compound & symmetry & system & functional & remark & result & experiment \\
\hline
Ba2RuNbO6 & P4/mmm & - & PBEsol & doubtful: it includes the strain energy of another functional's geometry & formation energy -2.46 eV/atom & - \\
hafnium niobium vanadium oxide HfNbV$_2$O$_8$ & P2, no. 3 & - & PBE & - & cell volume per atom 12.5 A^3/atom & - \\
neodymium nickel gold silicide NdNiAuSi$_3$ & P$\bar{6}$m2, no. 187 & - & PBE & - & density of states N(E) averaged over approximately E$_F$ ± 0.2 eV 0.974 states/eV per atom; DOS spin polarization near E$_F$ 55.54 %; maximum local spin moment 3.116 μ_B & - \\
ordered Sn$_{0.5}$Si$_{0.5}$O$_2$ & F$\bar{4}$3m, no. 216 & - & r2SCAN & - & cell volume per atom 22.1 A^3/atom & - \\
intermetallic PtRh$_2$Ni$_3$Al$_6$ & Pmm2, no. 25 & (100) biaxial strain, ε = +3% & PBEsol & - & lattice constant a 2.805 Å; unit-cell parameter b 6.015 Å; unit-cell parameter c 9.313 Å; mass density 7.810 g/cm3; mean NN distance 2.554 Å; shortest Rh–X distance (X in the first shell) 2.569 Å & - \\
strontium titanium tin oxide Sr$_2$TiSnO$_6$ & Pmm2, no. 25 & same cell size and shape as Ba$_2$TiSnO$_6$ & GW (G0W0 from PBE) & - & theoretical smallest valence-to-conduction band gap at the same k-point 3.901 eV & - \\
intermetallic AgInSn$_2$ & P$\bar{6}$m2, no. 187 & - & PET-OMat-S (machine-learned potential) & - & cell volume per atom 27.0 A^3/atom & - \\
TaNiAl2 & I-4m2 & -3% uniaxial strain along [001] & PBE & - & density of states N(E) averaged over approximately E$_F$ ± 0.2 eV 0.772 states/eV per atom; mean carrier speed at the Fermi energy 3.149 10⁵ m/s; elastic strain energy 5.816 meV per atom; uniaxial stress (tension positive) -3.794 GPa & - \\
CuPt & P4/mmm & +0.75% shear strain between [100] and [001] & SevenNet-l3i5 (machine-learned potential) & - & elastic strain energy 0.251 meV per atom; shearing stress 0.779 GPa & - \\
platinum lead silicide Pt$_6$PbSi$_2$ & P$\bar{6}$, no. 174 & - & PET-OMat-S (machine-learned potential) & - & elastic stiffness constant C$_{11}$ 152.2 GPa; elastic stiffness constant C$_{12}$ 177.1 GPa; elastic stiffness constant C$_{13}$ 136.1 GPa; elastic stiffness constant C$_{33}$ 197.5 GPa; elastic stiffness constant C$_{44}$ 25.43 GPa & - \\
lithium magnesium niobium oxide Li$_2$MgNb$_2$O$_7$ & I4/mmm, no. 139 & - & PBE & - & cell volume per atom 11.8 A^3/atom & - \\
Ga4P2AsSb & P-42m & - & GFN1-xTB (tight binding) & - & lowest zone-centre optic mode frequency (negative when imaginary) 59.05 cm^-1 & - \\
ordered AlAs$_{0.25}$Sb$_{0.75}$ & R3m, no. 160 & (0001) biaxial strain, ε = +2% & PBEsol & - & lattice strain perpendicular to the (0001) planes -1.090 % & - \\
cadmium indium hafnium oxide CdIn$_2$HfO$_6$ & P$\bar{6}$m2, no. 187 & - & SevenNet-l3i5 (machine-learned potential) & - & lowest zone-centre optic mode frequency (negative when imaginary) -150.4 cm^-1 & - \\
SiGe & P21/m & +2.4% biaxial strain in the (001) plane, other dimensions held & GFN1-xTB (tight binding) & - & theoretical E$_g$ 0.25 eV & Si0.5Ge0.5 (alloy, amorphous): optical gap 1.43 eV (film, hydrogenated a-Si,Ge:H, about 50 at.% Ge, magnetron sputtered, Tauc plot) \\
wurtzite carborundum & - & starting prototype: wurtzite & vdW-DF-C09 & - & formation energy -0.25 eV/atom & SiC (phase not stated): formation enthalpy -65.3 kJ/mol, or -0.338 eV/atom (298 K, marked uncertain) \\